First-principles data

Pu3Sb (Pm-3m) was studied in r2SCAN+rVV10, where its 450 nm reflectance equals 48 %, its 550 nm reflectance equals 53 %, its 633 nm reflectance equals 56 % and its 650 nm reflectance equals 58 %.
Y2InAl2 (Cmmm) was studied in r²SCAN, where its 450 nm reflectance equals 54 %, its 550 nm reflectance equals 52 %, its 633 nm reflectance equals 55 % and its 650 nm reflectance equals 56 %.